Cu2GaBSe4 (space group I-4, #82) | WC | formation energy -0.3 eV per atom
Sr2GeSe3 (space group P-3m1, #164) | PET-OMat-S (machine-learned potential) | formation energy -1.4 eV per atom
ScAsO4 (space group I41/a, #88) | RPA@r2SCAN | formation energy -2.6 eV per atom
LaMgPd2Zn (space group I-4m2, #119) | AM05 (remark: doubtful: it includes the strain energy of another functional's geometry) | formation energy -0.6 eV per atom
ordered Mg0.6Hg0.4Te (space group R3m, #160) | r²SCAN | formation energy -0.7 eV per atom
Cu2SiSe3 (space group Imm2, #44) | SevenNet-l3i5 (machine-learned potential) | formation energy -0.3 eV per atom
CsSbCl6 (space group R-3, #148) | r2SCAN+D3(BJ)-ATM | formation energy -1.4 eV per atom
CdHgZnSe3 (space group Cm) | rVV10 (remark: doubtful: it includes the strain energy of another functional's geometry) | formation energy -0.4 eV per atom
Mg2Li (space group C2/c, #15) | PET-OMAD-S (machine-learned potential) | formation energy 0.0 eV per atom
ordered CdS0.6Te0.4 (space group R3m, #160) | AM05 (remark: doubtful: it includes the strain energy of another functional's geometry) | formation energy -0.5 eV per atom
Cs2CuCl (space group Cmcm, #63) | PET-MAD-S 1.6 (machine-learned potential) | formation energy -0.9 eV per atom
Sn5PbC4Ge2 (space group P1) | GGA-PBEsol | formation energy 0.8 eV per atom